When TaWO$_4$ (space group No. 113) (-3% uniaxial strain along [100]) is calculated with DFT-PBE, the DOS within ~0.4 eV of E$_F$ is 0.360 states/eV per atom.
We ran PET-OMAD-S (machine-learned potential) on half-Heusler MgCuBi (space group F-43m) (+2.25% biaxial strain in the (110) plane) and found that its strain energy per atom is 6.719 meV per atom and its ⟨σ$_∥$⟩ (tension positive) is 2.168 GPa.
When SrPbNb2O6 (space group P4/mmm) is calculated with DFT-PBEsol, the atomic volume is 13 Å3/atom.
We ran SCAN on La$_2$ScTi (space group No. 25) and found that its DOS within ~0.2 eV of E$_F$ is 1.367 states/eV per atom and its average Fermi velocity is 1.794 10⁵ m/s.